Simulation summary

r²SCAN+rVV10 run on threefold-coordinated Ge with two O and one Ge neighbours and an unpaired dangling bond, near the GeO2/Ge(001) interface (model 2), 1.1 Å into the amorphous GeO2 from interface 1, total charge 0, reaction: Ge• + H2 → Ge-H + H (remark: one path at one site in one model; not checked against measurements) finished: forward energy barrier = 1.32 eV
PBEsol run on trigonal Ta2N (ditantalum nitride) [P-3m1, trigonal], chlorine atoms randomly occupying nitrogen lattice sites, 9% of N sites, equivalent to 3.0 per 100 total lattice sites (remark: many defects may have changed form on relaxing) finished: typical Cl–Cl nearest-neighbor distance = 4.66 Å, typical separation of Cl from its nearest N neighbour = 3.06 Å, typical separation of Cl from its nearest Ta neighbour = 2.40 Å, typical N–N nearest-neighbor distance = 3.05 Å, typical separation of N from its nearest Ta neighbour = 2.15 Å, typical Ta–Ta nearest-neighbor distance = 2.91 Å
r²SCAN+rVV10 run on slab model of the orthorhombic Pca21 HfO2 (011) surface (free-standing, 5 cation layers), bulk P ∥ c, clean slab (remark: not checked against measurements) finished: mean M–(μ_2-O) bond distance on the face with positive bound charge = 2.00 Å, mean Bader partial charge on oxygen atoms bridging 2 cations at the face toward which the polarization points = -1.28 e, mean M–(μ_3-O) bond distance on the face with positive bound charge = 2.14 Å, mean Bader partial charge on oxygen atoms bridging 3 cations at the face toward which the polarization points = -1.32 e
r²SCAN ΔSCF on r²SCAN+rVV10 geometries run on dried amorphous SiO2 surface with strained, exposed Si and a free OH density of 1.4 nm⁻², Br atom (in Br3Hf; bonded to Hf; one of 2 alike) of reacted HfBr4 (split into Br3Hf (on O and Si) and Br (on Si)), surface coverage 0.69 nm⁻² (remark: its lab check passed, but had no case like this; one small patch, and a learned potential made the glass; the surface is metastable, as it has a lower form; other products may be lower) finished: Br 3d5/2 binding energy (referenced to the vacuum level of the adsorbate-free surface, calibrated to one measured line) = 74.49 eV
r²SCAN+rVV10 run on single Ru adatom on Si-substituted W(110) (Si in 1/4 of the top layer) (remark: the added element's arrangement is assumed) finished: energy change on exchange with a surface atom = -0.606 eV
r²SCAN run on wurtzite-structure AlN containing 2.08 at.% lithium and 4.17 at.% silicon relative to total cations, unstressed, disorder represented by a single Al45Si2LiN48 quasirandom cell finished: c-axis longitudinal speed of sound under open-circuit conditions = 11.10 km s⁻¹
rev-vdW-DF2 on r²SCAN+rVV10 geometries run on amorphous SiO2 with one OH group to six Si (modelled as Si36O75H6), reaction Si-O + H2 → Si-H + H-O of one molecule with one Si-O bond, mean over 3 typical bonds (remark: the same calculation in r2SCAN+rVV10 missed its lab check on reaction energies; the glass is a bond-switching model) finished: ΔEr with respect to the isolated gas molecule and the empty glass host (exothermic if < 0) = 1.20 eV
ωB97M-V//r²SCAN+rVV10 run on CF4 adsorbed on bare amorphous InGaZnO4, coverage 0.86 per nm², intact (remark: not checked against measurements; one small patch, and a learned potential made the glass) finished: adsorption energy (negative if bound) = -0.45 eV
rev-vdW-DF2 run on Ag_Rh substitutional defect in the outermost plane of the stepped Rh(211) facet finished: vertical offset of Ag above the highest atoms of the clean substrate = 0.29 Å, Ag displacement from the ideal lattice site = 0.30 Å, distance between Ag and the closest Rh atom = 2.79 Å, atoms-in-molecules (AIM) charge of silver = 0.02 e, largest atomic displacement in the host lattice = 0.08 Å
r²SCAN+rVV10 run on La- and F-doped o-Hf0.5Zr0.5O2 (Pca2₁), La on 6.25% of cation sites and F on 3.12% of anion sites, unstressed, disorder represented by a single Hf15Zr15La2O62F2 quasirandom cell (remark: not checked against measurements) finished: calculated band gap (counting any defect levels) = 4.5 eV
r²SCAN+rVV10//rev-vdW-DF2 run on surface reaction IrF(ads) + H(ads) → Ir(ads) + HF(ads) on Ir(111) (remark: the same calculation in rev-vdW-DF2 missed its lab check; the saddle is only one stage's, and another may be higher; DFT didn't follow the whole path) finished: E_act vs. separately adsorbed reactants = 1.71 eV
DD-r²SCAN run on hafnon (hafnium silicate), P-on-Si substitution, μ_tot(q = 0) = 1 μB, μ_tot(q = -1) = 0 μB (remark: one charge is never the lowest (negative U); it has rearranged away from the named sites) finished: mass-weighted atomic displacement between the relaxed 0 and -1 charge states = 7.64 amu^½ Å, max. atomic displacement, 0/-1 = 0.97 Å
PBEsol run on adsorbate-free Ru(0001), band of the antisymmetric Ru-N stretch of NH bonded to N and two Ru (mixed with the skeletal bend at NH bonded to N and two Ru; one mode per cell) at the reacting site after the step N2H4 → NHNH2* + H* (N2H4 dissociates at a bond to H), cell area 1.0 nm² (remark: the product may have lower forms) finished: mean bond distance of the stretching bonds = 2.098 Å
DD-PBE0 run on interstitial F in amorphous In-Ga-Zn-O with an In:Ga:Zn atomic ratio of 10:1:1, at a site where it rests at charge -1 as a fluoride ion, with F bonded to In at 2.20 Å, Ga at 2.22 Å, In at 2.25 Å, In at 2.47 Å, Fermi level at the conduction band minimum, against ½F2 (remark: a learned potential made the glass; not checked against measurements; one site in one model; includes a lasting rearrangement of the glass) finished: formation energy in charge state -1 = -2.75 eV
r²SCAN run on amorphous 1:1:2 indium-gallium-zinc oxide, H atom (neighbours Zn at 1.67 Å (which has 3 O), In at 1.88 Å (4 O); nearest O at 2.71 and 2.73 Å) at interstitial H (charge -1; as H on metal; nearest metals Zn at 1.7 Å, In at 1.9 Å, Zn at 2.7 Å, Ga at 2.9 Å and Zn at 3.4 Å) (remark: such values missed their lab check, which had only other elements; a learned potential made the glass; usually not the lowest form at this charge; includes a lasting rearrangement of the glass) finished: ²H quadrupolar coupling constant (C_Q) = 0.061 MHz, EFG asymmetry parameter η = 0.27
PBEsol run on Σ3 (111)[1-10] symmetric tilt grain boundary in rock-salt HfN (remark: not checked against measurements; sensitive to the k-points) finished: γGB = 0.004 J/m²